Calculations on (10$\bar{1}$0) cleavage with Cr replacing Ta atoms at the fracture plane in NTa (P$\bar{6}$m2) (WC-type, 1/4 Cr per primitive surface cell (2.95 per nm²), neutral, cleavage plane between layers spaced 1.70 Å, one side N-terminated, the other Ta-terminated) with PBEsol on rescaled r²SCAN geometries (remark: not checked against measurements; may be of another magnetic state; the clean faces are a reconstruction, which may need heat to form) yield a change in relaxed work of separation per Cr atom (bulk-to-surface segregation energy, negative if embrittling) of -0.20 eV, a relative change in relaxed cleavage energy compared with the pristine crystal of -2.2 % and a Griffith work of fracture after relaxation (both fracture surfaces together) of 4.10 J m-2.